Simulation summary

Within DFT-PBEsol, Li₂HfN₂ (P6₃/mmc) is found to have a volume of 9.8 Å³/atom. Within DFT-r2SCAN, Hf2GeSeS4 (R-3m) is found to have a volume of 23.6 Å³/atom. CsRbGdLuO₄ (P2/m) was studied in DFT-HSE06, where its calculated band gap equals 3.96 eV. B₆PoO₁₂ (R-3) was studied in r2SCAN+rVV10, where its density equals 3.35 g/cm³, its energy above competing phases equals 163 meV/atom and its cohesive energy equals 6.01 eV/atom. a Cs₃Li₂GeAsP₂(001) slab (P-1) was studied in r2SCAN+rVV10, where its semilocal ionisation energy equals 1.47 eV and its semilocal electron affinity equals 0.17 eV. a CsC₅(001) slab (C2/m) was studied in r2SCAN+rVV10, where its surface energy equals 0.19 J/m2. mercury thiogallate (HgGa₂S₄) (I-42m) was studied in DFT-r2SCAN, where its shear modulus equals 22 GPa and its Young's modulus equals 56 GPa. Within DFT-r2SCAN, an In₂Zr₇N₈(0001) slab (P-6m2) is found to have a surface energy of 0.26 J/m2. RhBi2 (P31m) was studied in DFT-r2SCAN, where its magnetic moment equals 0.00 μB/atom. Within the study of adsorption in BEEF-vdW (on RPBE's structures), a Ni₃₀OsSi₉(211) slab (I4/m) is found to have a spread of the adsorption energy of N over BEEF-vdW's ensemble of 0.15 eV, a spread of the adsorption energy of O over BEEF-vdW's ensemble of 0.14 eV and a spread of the adsorption energy of N less that of O over BEEF-vdW's ensemble of 0.17 eV. Ba3Sr4O7 (Immm) was studied in DFT-r2SCAN, where its formation energy equals -2.85 eV/atom. Within r2SCAN+rVV10, LuYO₃ (P6₃/mmc) is found to have a density of 7.14 g/cm³, an energy above competing phases of 78 meV/atom and a cohesive energy of 7.34 eV/atom. Within DFT-r2SCAN, CsY₃Zr₅N₉ (P3m1) is found to have a bulk modulus of 173 GPa. Within DFT-HSE06, Li₁₄MnO₈H (Cm) is found to have a calculated band gap of 3.67 eV. Within r2SCAN+rVV10, In7SiCAs7S32 (P1) is found to have a formation energy of -0.27 eV/atom. Within r2SCAN+rVV10, NbSeF₉ (R3) is found to have a shear modulus of 8 GPa and a Young's modulus of 21 GPa. Within r2SCAN+rVV10, a Be₂GeTe₄(101) slab (I-42m) is found to have a surface energy of 0.45 J/m2. Within r2SCAN+U, a delafossite CuCoO₂(01-12) slab (without spin polarization) is found to have a surface energy of 1.36 J/m2. Within DFT-r2SCAN, La12CuIr5O36 (P-1) (remark: the magnetic order is undecided) is found to have a magnetic moment of 0.00 μB/atom. Within r2SCAN+U+rVV10, Cu₂Mg₁₃O₁₆ (C2/m) is found to have a density of 3.92 g/cm³ and an energy above competing phases of 64 meV/atom. barium metatantalate (BaTa₂O₆) (Pbam) was studied in DFT-r2SCAN, where its volume equals 13.9 Å³/atom. Within r2SCAN+rVV10, a PbBi₃Te₆(0001) slab (R-3m) is found to have a surface energy of 0.17 J/m2. Within DFT-r2SCAN, NaLi₂Sc₄W₅Co₂ (P4/mmm) is found to have a volume of 18.9 Å³/atom. a Zn₃TaN₄(110) slab (Pmn2₁) was studied in DFT-r2SCAN, where its surface energy equals 0.99 J/m2. The (10-1) surface of zirconium diphosphide (ZrP₂) (C2/m) was studied in DFT-r2SCAN, where its work function equals 4.85 eV. Within DFT-r2SCAN, a CsPd₂As₂(001) slab (Cmcm) is found to have a work function of 0.74 eV. Within DFT-r2SCAN, Cs2Na2SnSi11As8P4 (Pm) is found to have a volume of 27.5 Å³/atom. a Zr₄Au₂C₃(0001) slab (P-3m1) (slab: large) was studied in DFT-r2SCAN, where its adsorption energy of F by r2SCAN equals -0.27 eV. Within DFT-HSE06, SrHgO₂ (R-3m) is found to have a calculated band gap of 3.97 eV. Within r2SCAN+rVV10, AgCuReCl₆ (R-3) is found to have a bulk modulus of 26 GPa. Within DFT-r2SCAN, the (001) surface of Sc7O6N2 (Cmcm) is found to have a surface energy of 1.13 J/m2. Cs10Si4Te3 (R3m) was studied in DFT-r2SCAN, where its magnetic moment equals 0.00 μB/atom.